Simulation summary

Within SevenNet-l3i5 (machine-learned potential), the (110) intermetallic Ni3Sn4 surface [C2/m] (3.9 Å film) is found to have a surface energy of 0.8 J/m2. ordered ZnS0.6Te0.4 [C2] was studied in GGA-PBEsol, where its volume equals 22 Å³/atom.